First-principles data

r2SCAN+U run on CuNi2P2O8(011) slab in P21/c, #14, top layer Ni, then half a plane of O and O, from the bulk band edges finished: electron affinity χ = 4.82 eV
HSE06 hybrid DFT run on ZnMgCuF6(101) slab in P42nm, #102, top layer F, then Cu, F and F, from the bulk band edges finished: electron affinity χ = 3.94 eV
r2SCAN+U run on NbFeSr2O6(110) slab in Fm-3m, #225, top layer half a plane of O, then Sr2FeNbO2, from the bulk band edges finished: electron affinity χ = 4.04 eV
r2SCAN meta-GGA run on barite (BaSO4), (001) face, top layer O, then O and Ba, from the bulk band edges finished: electron affinity χ = 0.23 eV
HSE06 hybrid DFT run on hexagonal GaInO3(10-11) slab in P63/mmc, #194, top layer half a plane of In, then 2 O, from the bulk band edges finished: electron affinity χ = 3.58 eV
r2SCAN+rVV10 run on beta-ReCl4 in P2/c, (011) surface, ending in Cl over Cl, Cl and Cl, from the bulk band edges finished: electron affinity χ = 5.40 eV
HSE06 hybrid DFT run on rhombohedral BaCN2(41-50) slab, top layer N, then BaC (out of BaCN), half a plane of N, Ba, C, N (out of BaCN), BaC and N, from the bulk band edges finished: electron affinity χ = 1.48 eV
HSE06 hybrid DFT run on Bi2GdO4Cl(114) slab in P4/mmm, #123, top layer BiO2, then GdCl, from the bulk band edges finished: electron affinity χ = 3.79 eV
HSE06 hybrid DFT run on cotunnite-type PbBr2 in Pnma, (101) surface, ending in Br over Pb, from the bulk band edges finished: electron affinity χ = 3.37 eV
r2SCAN meta-GGA run on MnBiS2Cl(100) slab in Pnma, #62, top layer half a plane of S, then Bi, from the bulk band edges finished: electron affinity χ = 3.31 eV
HSE06 hybrid DFT run on Al4SbAs3(210) slab in P-43m, #215, top layer Al, then SbAs, from the bulk band edges finished: electron affinity χ = 3.93 eV
HSE06 hybrid DFT run on MnSr2Te2F2(201) slab in P-4m2, #115, top layer Sr, then half a plane of F and Te, from the bulk band edges finished: electron affinity χ = 0.56 eV
HSE06 hybrid DFT run on AlBiS3(10-2) slab in P21/c, #14, top layer S, then Bi, from the bulk band edges finished: electron affinity χ = 3.20 eV
r2SCAN meta-GGA run on Sr2YNbO6 in P21/c, (10-1) surface, ending in O over O and O, from the bulk band edges finished: electron affinity χ = 2.27 eV
r2SCAN+U run on Nb2CoBa3O9(0001) slab in P-3m1, #164, top layer half a plane of Co, then BaO3, from the bulk band edges finished: electron affinity χ = 1.43 eV
r2SCAN+rVV10 run on AsTeS2 in P1, (010) surface, ending in S over Te, from the bulk band edges finished: electron affinity χ = 3.98 eV
HSE06 hybrid DFT run on Sn2ZrBa3O9(01-11) slab in P-3m1, #164, top layer ZrSn2O6, then Ba3O3, from the bulk band edges finished: electron affinity χ = 2.16 eV
r2SCAN+rVV10 run on BaSbSe2F(012) slab in P-1, #2, top layer SbSe (out of SbSe2), then Se (out of SbSe2) and Ba, from the bulk band edges finished: electron affinity χ = 3.81 eV
r2SCAN meta-GGA run on Y2Be2GeO7 in P-421m, (100) surface, ending in O over Y, from the bulk band edges finished: electron affinity χ = 1.10 eV
r2SCAN meta-GGA run on Mn2Ba2OSe2F2(101) slab in I4/mmm, #139, top layer MnO, then Ba, from the bulk band edges finished: electron affinity χ = 1.60 eV
r2SCAN meta-GGA run on ZnCdGe2P4(100) slab in I-4, #82, top layer 2 P, then CdZnGe2, from the bulk band edges finished: electron affinity χ = 3.96 eV
r2SCAN meta-GGA run on ZnCdS2(001) slab in I-42d, #122, top layer Zn (out of CdZn), then 2 S, from the bulk band edges finished: electron affinity χ = 4.03 eV
HSE06 hybrid DFT run on FeBa2Ge2O7(101) slab in P-421m, #113, top layer O, then Ba, 2 O, Ge and FeO, from the bulk band edges finished: electron affinity χ = 1.49 eV
HSE06 hybrid DFT run on Cd3SiO5(100) slab in P4/nmm, #129, top layer half a plane of Cd, then O, from the bulk band edges finished: electron affinity χ = 4.00 eV
HSE06 hybrid DFT run on Hg3MgSe4(101) slab in I-42m, #121, top layer half a plane of Hg, then Se and Hg, from the bulk band edges finished: electron affinity χ = 5.67 eV
r2SCAN+U run on olivine FePO4 in Pnma, (010) surface, ending in O over FePO2, from the bulk band edges finished: electron affinity χ = 5.97 eV
HSE06 hybrid DFT run on Na3GaS3 in P21/c, (100) surface, ending in S over Na, from the bulk band edges finished: electron affinity χ = 1.88 eV
r2SCAN+rVV10 run on CuSeO4·5H2O in P-1, (01-1) surface, ending in O (out of O2H) over H, OH, OH (out of O2H) and OH, from the bulk band edges finished: electron affinity χ = 4.98 eV
r2SCAN meta-GGA run on SrCu2(BO3)2 in I4/mcm, (001) surface, ending in half a plane of Sr over Cu2B2O6, from the bulk band edges finished: electron affinity χ = 1.68 eV
r2SCAN+rVV10 run on BiS2(101) slab in P21, #4, top layer S, then Bi, from the bulk band edges finished: electron affinity χ = 4.24 eV
HSE06 hybrid DFT run on WCaF5(11-1) slab in C2/c, #15, top layer half a plane of W, then 2 F, from the bulk band edges finished: electron affinity χ = 1.96 eV
HSE06 hybrid DFT run on cryolite-type AlNa3H6(10-1) slab, top layer H, then H, H and Na3Al, from the bulk band edges finished: electron affinity χ = 1.74 eV